Calculated properties

formula, symmetry, case, functional, result
Ti4Ir3 intermetallic, "P-1, triclinic", "neutral V_Ir (site 2 of 3), 28-atom simulation cell", DFT-PBEsol, density of states within about 0.4 eV of the Fermi level 0.795 states/eV per atom
Nb2Mo3 intermetallic, "P4/mmm, tetragonal", "(110) surface, 9.0 Å slab", PET-OMAD-S (machine-learned potential), surface energy 2.76 J/m2